First-principles data

We ran r²SCAN on a (110) slab of tetragonal IrPtGe<sub>4</sub> in I4<sub>1</sub>/amd, No. 141 (6.3 Å film) and found that its electronic density of states near the Fermi level (within about 0.2 eV) is 0.563 states/eV per atom.

When the neutral lead vacancy in triclinic PbSnS<sub>2</sub> in P-1, No. 2 (32-atom cell, from the pure elements) is calculated with r²SCAN (remark: doubtful: the cells may differ in a second way, such as a distortion that only some of them made, so their differences needn't come from the stated change), the energy of formation is 0.82 eV.